Computed values

Ru(0001) slab with an ordered (2×2) overlayer of O adatoms in threefold hcp positions (¼ monolayer), surface Ru atom (bonded to 9 Ru, and to C of the adsorbate; 1.2 Å below the adsorbate-free surface's top heavy atom; one of 2 alike) beside reacted GaMe3 (split into CH3Ga (on Ru) and 2 × CH3 (on Ru)), coverage 0.99 × 10¹⁴ cm⁻² by r2SCAN ΔSCF on r2SCAN+rVV10 geometries (remark: its lab check passed, but had no case like this; other products may be lower) → Ru 3d5/2 binding energy (referenced to the Fermi level, calibrated to one measured line) 279.63 eV, ruthenium 3d5/2 core-electron binding energy shift (ΔCEBE) from the same level in the substrate -0.37 eV, initial-state component of the Ru 3d5/2 binding energy shift with respect to the substrate line -0.32 eV, Ru 3d5/2 core-level shift from the substrate line (final-state part only) -0.05 eV